Computed values

Crystal & Symmetry & Method & Remark & Energy of mixing from LiBr and LiCl in the Fm-3m structure [meV/atom] \\
\hline
ordered LiBr0.5Cl0.5 & P4/mmm & WC & doubtful: it includes the strain energy of another functional's geometry & 15.37 \\